Simulation summary

wurtzite gallium nitride, point defect Ni_Ga, charge 0, spin 3/2, about C3v symmetry, nucleus: Ga with 4 N at 1.95 Å, 5.18 Å from the atom with the most spin by DD-PBE0 on HSE06 geometries (remark: the isotropic part lacks core polarization) => isotropic hf interaction constant a of ⁶⁹Ga -1.62 MHz, ⁶⁹Ga anisotropic hyperfine parameter b (A∥ = a + 2b) 0.03 MHz
beta-gallium oxide (C2/m), point defect V_Ga, charge -1, spin 1, on the Ga site with 4 O at a mean 1.84 Å, about C2h symmetry, nucleus: Ga with 6 O at 1.92 to 2.09 Å, 1.97 Å from the atom with the most spin, mean of 4 alike by HSE06 (remark: the isotropic part lacks core polarization) => isotropic hf interaction constant a of ⁶⁹Ga -43.2 MHz, ⁶⁹Ga anisotropic hyperfine parameter b (A∥ = a + 2b) -0.22 MHz
InGaZnO4 (IGZO) (P2/m), nearest-neighbor Ga_Zn–Zn_Ga pair, Ga and Zn ordered in rows, charge +1, spin 1/2, about C1 symmetry, nucleus: Ga with 5 O at 1.88 to 2.01 Å, 1.95 Å from the atom with the most spin by DD-PBE0 on HSE06 geometries (remark: the isotropic part lacks core polarization) => isotropic hf interaction constant a of ⁶⁹Ga -68.6 MHz, ⁶⁹Ga anisotropic hyperfine parameter b (A∥ = a + 2b) -1.16 MHz
zincblende gallium arsenide (F-43m), point defect N_i, charge 0, spin 1/2, about C2v symmetry, nucleus: Ga with 1 N at 1.92 Å and 3 As at 2.42 to 2.56 Å, 3.01 Å from the atom with the most spin, mean of 2 alike by HSE06 (remark: the isotropic part lacks core polarization) => isotropic hf interaction constant a of ⁶⁹Ga 140 MHz, ⁶⁹Ga anisotropic hyperfine parameter b (A∥ = a + 2b) 5.60 MHz